Within DFT (PBEsol), Mn2Ga2Si (P-3m1) is found to have a bulk modulus of 135 GPa. Within SevenNet-0 (machine-learned potential), substitutional palladium on the nickel site in CoPtNiAl3 (P4/mmm, No. 123) (1/8 substitution) is found to have a substitution energy of -0.43 eV. Within vdW-DF3-opt2, KLiZnTe2 (I-4m2, No. 119) is found to have an electron effective mass of 0.16 electron masses. Within DFT (PBEsol), neutral interstitial germanium in SnGe3C2 (P3m1, No. 156) (24-atom supercell, referenced to the pure elements) is found to have a formation energy of 3.10 eV. Within r²SCAN+rVV10+SOC, Pb2SnSTe2 (P3m1, No. 156) is found to have a formation energy of -0.41 eV per atom. Substitutional chromium on the manganese site in Yb2MnSe4 (I41/amd, No. 141) (1/4 substitution) was studied in DFT (PBEsol), where its largest spin moment on one atom equals 3.859 μB. Within DFT (PBEsol), Ta4Mo (0001) (R-3m, No. 166) (9.4-Å-thick slab) is found to have a work function of 3.77 eV. BaMg2Bi2 (1 0 1) (I4/mmm, No. 139) (13.2-Å-thick slab) was studied in AM05, where its electron affinity equals 3.37 eV.